bare Si(100) p(2x2) slab with tilted dimers, one impact of a neutral 25 eV Xe atom, incidence: normal, aim offset: 0.1 Å from the highest Si, impact parameters: 0.10 Å (Si, top) and 1.82 Å (Si, 1.4 Å below top), slab: 0 K by r2SCAN (remark: not checked against measurements; the slab is thin for this impact; not converged with the k-mesh; one trajectory, not a mean) => lasting energy change (of the relaxed slab and whatever left it, at rest, over the untouched slab and the free projectile) 6.15 eV
rearranged form of amorphous SiO2 with F, one impact of a neutral 5 eV F atom, incident along the normal, on a line that passes 0.56 Å from F 1.4 Å below the top and 0.92 Å from Si 2.3 Å below the top, slab at 0 K by RPBE on r2SCAN geometries (remark: not checked against measurements; one trajectory, not a mean; a learned potential made the glass) => lasting energy change (of the relaxed slab holding the F and whatever left it, at rest, over the untouched slab and the free projectile) -0.60 eV